First-principles data

compound	symmetry	case	method	Seebeck coefficient with 10²⁰ electrons per cm³ at 600 K, with scattering in proportion to the density of states [μV/K]	Seebeck coefficient with 10²⁰ holes per cm³ at 600 K, with scattering in proportion to the density of states [μV/K]
Sr3P2	I-42d	temperature: 600, bands: hse06, doping: 20	Boltzmann transport with scattering in proportion to the density of states (r2SCAN's bands fitted to HSE06's, with spin-orbit coupling)	-20	170
chalcopyrite CdSiAs2	I-42d, tetragonal	temperature: 600, bands: hse06, doping: 20	Boltzmann transport with scattering in proportion to the density of states (r2SCAN's bands fitted to HSE06's, with spin-orbit coupling)	-56	56